{"formula": "cubic Ba2NiWO6", "sg": "Fm-3m", "case": "v_Ni (q = 0), Ni-rich", "xc": "r2SCAN+U", "defect formation energy [eV]": 4.82}
{"formula": "orthorhombic LaOS", "sg": "Cmce", "xc": "r2SCAN+rVV10", "E_f [eV per atom]": -2.94}